Relaxed structures from a DFT study of the aqueous cleavage of the W-O bond of WO2(OH)-OWO2OH (a cluster model of WO3) by acid hydrolysis with H3O⁺; 6 further explicit waters, hydrolysis

They can include metastable forms and fragments. Learned potentials proposed many of the starting structures.

The reactants' complex (17 H, 14 O and 2 W atoms, charge +1, singlet), relaxed in B3LYP-D4 in a continuum of water:
33
pbc="F F F"
O 3.229 0.302 0.536
W 1.974 -0.065 -0.593
O 1.81 1.397 -1.551
O 3.03 -1.172 -1.759
O 0.419 0.257 0.546
W -1.117 0.208 1.58
O -0.839 -0.597 3.097
O -2.874 0.005 0.829
O -1.282 1.891 2.008
O -1.995 0.453 -1.928
O -0.477 2.567 -1.927
O -1.093 -1.991 0.653
O -1.008 3.892 0.157
O 1.658 -1.986 3.017
O 1.632 -2.107 0.412
O 0.333 -0.979 -1.943
H 2.627 -1.471 -2.59
H -2.624 0.353 -2.66
H -3.225 -0.895 0.717
H -1.128 1.79 -1.94
H -2.507 0.34 -1.101
H 0.443 2.156 -1.82
H -0.674 3.13 -1.071
H -1.472 -2.663 1.242
H -0.16 -2.262 0.494
H -0.28 4.476 0.423
H -1.098 3.229 0.884
H 2.353 -1.409 3.371
H 0.819 -1.502 3.174
H 1.73 -2.085 1.42
H 2.193 -2.825 0.077
H -0.544 -0.516 -1.934
H 0.143 -1.922 -1.817

The products' complex (17 H, 14 O and 2 W atoms, charge +1, singlet), relaxed in B3LYP-D4 in a continuum of water:
33
pbc="F F F"
O -1.732 3.139 0.302
W -1.072 2.097 -0.909
O 0.662 2.219 -0.687
O -1.343 3.251 -2.436
O -1.373 0.375 -0.022
W 2.057 -1.683 -0.722
O 3.937 -1.457 -0.533
O 2.067 -3.348 -1.185
O 1.693 -0.787 -2.17
O -0.588 0.618 -2.623
O 1.918 0.187 0.459
O 0.888 -0.426 2.841
O -1.772 0.252 2.646
O 2.036 -2.373 1.426
O -0.031 -1.733 -0.315
O -3.189 1.465 -1.632
H -1.09 2.91 -3.309
H -1.603 0.409 0.942
H -1.279 -0.023 -2.853
H 0.246 0.099 -2.493
H 4.294 -0.558 -0.438
H 1.481 0.958 0.003
H 1.548 0.142 1.381
H 1.255 -0.122 3.685
H -0.078 -0.218 2.859
H 1.721 -3.283 1.553
H -2.434 -0.401 2.926
H 1.558 -1.799 2.086
H -0.568 -0.851 -0.216
H -2.013 1.073 3.105
H -0.339 -2.348 0.371
H -3.418 0.531 -1.497
H -3.436 1.685 -2.546

The reactants' complex (17 H, 14 O and 2 W atoms, charge +1, singlet), relaxed in B3LYP-D4 in a continuum of water:
33
pbc="F F F"
O 2.827 -0.371 0.427
W 2.178 0.622 -0.862
O 3.06 2.108 -0.74
O 3.111 -0.044 -2.413
O 0.567 1.161 0.13
W -0.541 1.142 1.605
O 0.12 2.364 2.645
O -1.519 0.336 3.38
O -1.98 1.872 0.947
O -1.761 1.922 -1.854
O 0.813 1.448 -2.471
O -1.295 -0.849 1.028
O 0.997 -0.335 2.445
O -1.81 -0.768 -1.583
O 0.507 -2.847 0.775
O 0.871 -1.2 -1.392
H 2.827 -0.909 -2.752
H -1.925 2.094 -0.901
H -1.786 0.977 4.062
H -2.261 -0.278 3.241
H -2.304 2.553 -2.35
H 0.819 0.996 -3.329
H -0.138 1.653 -2.25
H -0.655 -1.608 1.077
H -1.619 -0.843 0.082
H 1.763 -0.452 1.826
H 1.37 -0.067 3.3
H -2.459 -1.31 -2.056
H -1.969 0.173 -1.839
H 0.208 -3.761 0.643
H 1.219 -2.895 1.434
H -0.081 -1.028 -1.6
H 0.846 -1.854 -0.653

The reactants' complex (17 H, 14 O and 2 W atoms, charge +1, singlet), relaxed in B3LYP-D4 in a continuum of water:
33
pbc="F F F"
O 2.515 -1.348 0.258
W 1.775 -0.151 -0.74
O 2.692 1.36 -0.196
O 2.775 -0.5 -2.336
O 0.21 0.206 0.196
W -1.335 1.306 0.686
O -1.555 2 -0.902
O -1.171 -0.168 2.393
O -0.49 2.551 1.56
O 1.631 3.668 0.15
O 0.702 1.236 -2.282
O -2.489 -0.542 -0.107
O 0.548 -2.221 2.151
O -3.057 1.582 1.498
O -1.064 -2.799 0.058
O 0.41 -1.559 -1.72
H 2.488 -0.186 -3.208
H 1.29 4.062 -0.668
H -1.995 -0.516 2.769
H -0.524 -0.924 2.335
H 0.832 3.413 0.666
H -0.127 1.643 -1.934
H 1.237 1.962 -2.642
H -2.035 -1.422 -0.016
H -2.714 -0.455 -1.047
H 1.368 -1.98 1.673
H 0.819 -2.75 2.917
H -3.784 0.994 1.237
H 2.289 2.3 -0.121
H -1.398 -3.701 -0.063
H -0.516 -2.789 0.881
H 0.832 -2.169 -2.347
H -0.163 -2.104 -1.097
